When cubic Fe3NiN (Pm-3m) is calculated with r²SCAN, the density is 7.47 g/cm^3, the formation energy with respect to competing phases is 57 meV/atom, the atomisation energy per atom is 4.74 eV per atom and the DOS(EF) is 0.73 per eV per atom.
When MgZrO3 (R-3) is calculated with the RPA on formation and cohesion (on r2SCAN's orbitals), the RPA cohesive energy is 6.30 eV per atom.